Ni2MoSi3 (space group R3m), As substitutional on Si (site 2 of 3), site fraction 1/12 by DFT (r2SCAN) => density of states N(E) averaged over approximately E_F ± 0.4 eV 0.436 states/eV per atom
Al4Ga3MgSr2 (space group C222), Si substitutional on Ga (5-fold site), site fraction 1/9 by DFT (PBEsol) => density of states N(E) averaged over approximately E_F ± 0.4 eV 0.295 states/eV per atom
ZnTi2N (space group P6_3/mmc), H substitutional on N, site fraction 1/8 by hybrid DFT (HSE06) => density of states N(E) averaged over approximately E_F ± 0.4 eV 0.396 states/eV per atom
Zr6FeSb2 (space group P-62m) by optB88-vdW => density of states N(E) averaged over approximately E_F ± 0.4 eV 0.993 states/eV per atom
purple plague (Al2Au) by MS-B86bl => density of states N(E) averaged over approximately E_F ± 0.4 eV 0.295 states/eV per atom
K3N (space group P6_3/mcm) by rSCAN => density of states N(E) averaged over approximately E_F ± 0.4 eV 0.808 states/eV per atom
Ir, substitutional Re, 1.85% Re substitution by MS-PBEl => density of states N(E) averaged over approximately E_F ± 0.4 eV 0.849 states/eV per atom
Al6AuBa (space group P4/mmm), neutral Ba-on-Al antisite (5-fold site), supercell of 32 atoms by DFT (r2SCAN) => density of states N(E) averaged over approximately E_F ± 0.4 eV 0.304 states/eV per atom